Computed values

| compound | space group | functional | width of hyperbolic range [eV] | mean interband ε2 from 800 to 2500 nm |
|---|---|---|---|---|
| AlCuDy | P-62m | r2SCAN | 0.00 | 32 |